{"compound": "O on the N site near the interface of SiO2 on Si3N4", "system": "0.5 Å from interface 2 in a-Si3N4, coordinated by 3 Si", "method": "r²SCAN", "remark": "one site in one model; shallow levels aren't counted", "most stable defect charge state with the Fermi energy at the amorphous Si3N4 valence-band edge [e]": 1, "defect charge state with the Fermi level at the conduction band edge of amorphous Si3N4 [e]": -1}